r²SCAN gives gallium hafnium fluoride (Ga₂HfF₆) (P4₂/mnm) a first-neighbor distance r(Hf–F) of 1.99 Å and a first-neighbor distance r(Ga–F) of 2.27 Å.
r²SCAN + SOC predicts that stannite Cu₂HgGeS₄ (remark: The undoped crystal's own electrons and holes change the coefficient by 10 μV/K or more up to 10¹⁹ per cm³ at 600 K and up to 10²⁰ at 900 K, and the second set's often at heavier doping and lower temperature too. Those values, of which some even have their sign reversed, hang on the gap, and on giving electrons and holes the same relaxation time. r2SCAN usually makes a gap too narrow. HSE06 gives these bands a gap of 1.09 eV) has a relaxation-time-normalized electrical conductivity of the undoped crystal parallel to the a axis at 300 K of 0.0048 ×10¹⁸ per Ω m s, a relaxation-time-normalized electrical conductivity of the undoped crystal parallel to the a axis at 600 K of 0.24 ×10¹⁸ per Ω m s, a relaxation-time-normalized electrical conductivity of the undoped crystal parallel to the a axis at 900 K of 1.1 ×10¹⁸ per Ω m s, a σc/τ (undoped, 300 K) of 0.0056 ×10¹⁸ per Ω m s, a σc/τ (undoped, 600 K) of 0.27 ×10¹⁸ per Ω m s and a σc/τ (undoped, 900 K) of 1.1 ×10¹⁸ per Ω m s.